Simulation summary

| Compound | Space group | Case | Theory | Remark | Density of states within about 0.4 eV of the Fermi energy [states/eV per atom] |
|---|---|---|---|---|---|
| NbMoS4 | P-6m2, No. 187 | at a (0001) biaxial strain of +3% | optB88-vdW | doubtful | 0.389 |
| NbMoAl10 | P312, No. 149 | - | GGA-PBEsol | - | 0.427 |